Calculated properties

Within DD-RSH-CAM, W on In's site in ZnInGaO4 [R3m] (remark: spin-orbit coupling matters here, and is left out; less sure for a partly filled d or f shell; the host's gap may be too wide) is found to have a (+3/+2) CTL above the VBM of 2.85 eV, a (+3/+2) CTL below the CBM of 1.62 eV, a (+2/+1) CTL above the VBM of 3.59 eV and a (+2/+1) CTL below the CBM of 0.87 eV. Within HSE06+D3(BJ)//r2SCAN+rVV10, rhodium cluster (6 atoms) on SiO₂ (α-cristobalite, (101) surface, 4.9 Si-CH₃ per nm²) (best structure from the search, no reaction with the substrate) (remark: the same calculation in r2SCAN+rVV10 missed its lab check; an atom lies within the surface; rests on an intact structure that is metastable against reacting with the surface) is found to have an energy released per atom when isolated adatoms aggregate into the cluster (positive if exothermic) of 1.27 eV.